DFT results

[HSE06] C-type Y₂O₃, cobalt-on-yttrium substitution, most stable geometry for each charge state (remark: not checked against measurements): transition level ε(0/1-) measured from the VBM = 2.11 eV, pressure coefficient of ε(0/-1) − E_V = 43 meV/GPa, pressure coefficient of E_C − ε(0/-1) = -14 meV/GPa
[r2SCAN+rVV10 on r2SCAN geometries] one excess Au atom in organosilicate low-k dielectric (SiCOH) with 1/4 of bridges as CH₂, averaged over the lowest-energy site in each cell (remark: not checked against measurements; the glass is a bond-switching model; inside a band): transition level ε(3+/1+) measured from the VBM = -0.46 eV
[DD-r2SCAN] bixbyite In2O3 (Ia-3), Na on In's site, on the In site with 6 O neighbours at a mean 2.19 Å, net spin 1 μB at charge +1 and 0 μB at charge 0 (remark: the same atoms are lower as another defect; the host itself traps this carrier about as well): transition level ε(1+/0) measured from the VBM = 0.98 eV, transition level ε(1+/0) measured down from the CBM = 2.54 eV
[r2SCAN] zircon-type ZrSiO₄, oxygen vacancy, total spin moment of 0 μB in the +2 charge state and 1 μB in the +1 charge state (remark: one charge is never the lowest (negative U); this method missed its lab check): transition level ε(2+/1+) measured from the VBM = 2.68 eV, transition level ε(2+/1+) measured down from the CBM = 2.55 eV
[DD-RSH-CAM] ordered Mg₀.₅Zn₀.₅Se (P4̄m2, tetragonal), aluminum in an interstitial position, chemically ordered alloy (remark: a lower state may be missing; a charge may not be stable; this method missed its lab check): transition level ε(1+/0) measured from the VBM = 3.21 eV, transition level ε(1+/0) measured down from the CBM = 0.54 eV, transition level ε(0/1-) measured from the VBM = 3.31 eV, transition level ε(0/1-) measured down from the CBM = 0.44 eV
[DD-r2SCAN] ordered Hf₀.₅Zr₀.₅O₂ (Pc, monoclinic), strontium-on-hafnium substitution, total spin moment of 1 μB in the +1 charge state and 0 μB in the 0 charge state (remark: the same atoms are lower as another defect; the host itself traps this carrier about as well): transition level ε(1+/0) measured from the VBM = 1.08 eV, transition level ε(1+/0) measured down from the CBM = 5.25 eV
[HSE06] ZnSe, lead-on-zinc substitution, total spin moment of 0 μB in the +2 charge state and 1 μB in the +1 charge state: transition level ε(2+/1+) measured from the VBM = 0.44 eV, transition level ε(2+/1+) measured down from the CBM = 1.99 eV
[r2SCAN+rVV10] Ni_ads on the S surface of free-standing monolayer 2H-MoSSe (Janus) (remark: such values missed their lab check): transition level ε(1+/0) measured from the VBM = 0.11 eV, transition level ε(1+/0) measured down from the CBM = 1.55 eV, (+1/0) charge transition level relative to the vacuum level = -5.77 eV